Ba<sub>2</sub>CaSeO<sub>6</sub> [Fm-3m] by HSE06 -> net spin moment 0.0 μ_B/atom
Ba6Ge2O [P21/c] by HSE06 -> computed E<sub>g</sub>^dir 0.35 eV, bandgap calculated with spin–orbit coupling (SOC) 0.35 eV
CsYScThTe2 [P4mm] by r2SCAN -> cell volume per atom 32 Å³/atom
EuHg<sub>6</sub>P<sub>16</sub>Se [P1] by r2SCAN+rVV10 -> heat of formation -0.1 eV atom⁻¹
cobalt palladium tin telluride (CoPd<sub>2</sub>Sn<sub>3</sub>Te<sub>3</sub>) [Pca2<sub>1</sub>] by r2SCAN -> net spin moment 0.0 μ_B/atom
Hf(CN<sub>2</sub>)<sub>2</sub> (hafnium carbodiimide) [R-3] by r2SCAN -> weighted surface energy γ̄ (Wulff shape) 0.47 J/m2, fractional area of the dominant set of symmetry-equivalent faces on the Wulff polyhedron 66 %, equilibrium crystal shape (ECS) flatness 1, degree of elongation of the equilibrium particle shape 2.97, equilibrium morphology sphericity 0.77, formation energy at a particle size of 5 nm -0.487 eV atom⁻¹
cobalt titanium oxide (CoTi<sub>3</sub>O<sub>7</sub>) [P-1] by r2SCAN -> D<sub>calc</sub> 4.56 g/cm3, decomposition energy ΔE<sub>d</sub> (compound minus competing phases) 22 meV per atom, atomisation energy per atom 6.43 eV atom⁻¹
thorium hafnium oxide (ThHf<sub>2</sub>O<sub>6</sub>) [C2/m] by r2SCAN -> shear modulus μ 64 GPa, Young's modulus 167 GPa
Tl2CdSiS4 [I-42m] by r2SCAN -> net spin moment 0.0 μ_B/atom
Cd<sub>15</sub>Zn<sub>16</sub>AlPTe<sub>31</sub> [P1] by HSEsol -> computed band gap E<sub>g</sub> 1.8 eV
lanthanum bismuth gallium oxide (La<sub>3</sub>Bi<sub>2</sub>Ga<sub>3</sub>O<sub>12</sub>) [Ia-3d] by r2SCANh -> cell volume per atom 15 Å³/atom
Na4Zn3S5 [Pnma] by r2SCAN -> net spin moment 0.0 μ_B/atom
InAlO3 [C2/m], (100) surface by the study of adsorption in HSE06+D4 (starting from r2SCAN's structures) -> E<sub>ads</sub>(F) from HSE06+D4 2.52 eV
Na<sub>2</sub>Si<sub>3</sub>O<sub>7</sub> (sodium trisilicate) [Cmc2<sub>1</sub>] by r2SCAN -> cell volume per atom 14 Å³/atom
LuBi3O6 [P1] by r2SCAN+U -> D<sub>calc</sub> 8.96 g/cm3, decomposition energy ΔE<sub>d</sub> (compound minus competing phases) 42 meV per atom
Dy<sub>4</sub>O<sub>5</sub>Se [P-3m1] by G₀W₀@r2SCAN (remark: 4f levels left out) -> offset of the lowest direct bandgap above the fundamental bandgap in one-shot GW before excitonic corrections 0.08 eV
Ca7Mn16BeAs16 [Pm] by r2SCAN -> bulk elastic modulus 56 GPa
KNaPtSiTe<sub>4</sub> [I4/mcm] by r2SCAN+rVV10 -> net spin moment 0.0 μ_B/atom
Ni<sub>5</sub>AlSiTe<sub>2</sub> [I4mm] by r2SCAN -> shear modulus μ 48 GPa, Young's modulus 126 GPa
LiMgScTeO6 [R3] by r2SCAN -> D<sub>calc</sub> 4.56 g/cm3, decomposition energy ΔE<sub>d</sub> (compound minus competing phases) 39 meV per atom, atomisation energy per atom 5.06 eV atom⁻¹
tungsten chromium cobalt boride (WCrCo<sub>2</sub>B<sub>2</sub>) [Pmn2<sub>1</sub>], (120) surface by r2SCAN -> γ<sub>surf</sub> 3.0 J/m2
thallium barium niobium oxide (TlBa<sub>2</sub>NbO<sub>6</sub>) [Fm-3m] by r2SCAN -> bulk elastic modulus 143 GPa
BaSb2Te4 [C2/m], (100) surface by r2SCAN+rVV10 -> γ<sub>surf</sub> 0.3 J/m2
AgTaO<sub>3</sub> (silver tantalate) [R-3] by r2SCAN -> D<sub>calc</sub> 8.23 g/cm3, decomposition energy ΔE<sub>d</sub> (compound minus competing phases) 23 meV per atom, atomisation energy per atom 6.08 eV atom⁻¹ [measured: AgTaO3 (perovskite type): density 9.244 g/cm³ (X-ray cell volume)]